Calculated properties

With r2SCAN+rVV10, we obtain for WCl5 adsorbed on amorphous InGaZnO4 with 6.9 OH per nm² (coverage 0.86 per nm², intact) (remark: one small patch, and a learned potential made the glass; the surface is metastable, as it has a lower form; a bond of the surface opens) a shortest adsorbate–surface Cl–In distance of 2.53 Å, a shortest adsorbate–surface W–O distance of 1.78 Å, a shortest O-H···Cl hydrogen bond length, from surface H to acceptor Cl of 2.27 Å and a largest Δd(W-Cl) on adsorption of 0.291 Å.

With r2SCAN+rVV10, we obtain for TiCl4 adsorbed on a bare InP(110) slab (coverage 0.68 per nm², intact) a shortest adsorbate–surface Cl–In distance of 2.67 Å, a shortest adsorbate–surface Ti–P distance of 2.40 Å and a largest Δd(Ti-Cl) on adsorption of 0.234 Å.

Calculations on SiCl4 on the hydroxylated (111) surface of cubic bixbyite In2O3, 3.4 bridging OH nm⁻² (coverage 0.56 per nm², intact) with r2SCAN+rVV10 (remark: partly dissociated, with a bond stretched by over 18%; at best metastable, as a reacted form is lower in r2SCAN+rVV10; a bond of the surface opens) yield a shortest adsorbate–surface Cl–In distance of 2.54 Å, a shortest adsorbate–surface Si–O distance of 1.62 Å, a shortest O-H···Cl hydrogen bond length, from surface H to acceptor Cl of 2.01 Å and a largest Δd(Si-Cl) on adsorption of 0.379 Å.